Simulation summary

Calculations on an O atom (bonded to Mo) of intact adsorbed MoO2Cl2 on hexagonal La₂O₃(0001) hydroxylated to 10.0 OH groups/nm² (coverage 0.83 × 10¹⁴ cm⁻²) with r2SCAN ΔSCF on r2SCAN+rVV10 geometries (remark: its lab check passed, but had no case like this; one of several forms of this termination; the surface is metastable, as it has a lower form; partly dissociated, with a bond stretched by over 18%; the substrate's O line converged slowly; a bond of the surface opens) yield an initial-state contribution to the O 1s core-level shift relative to the substrate peak of 2.14 eV.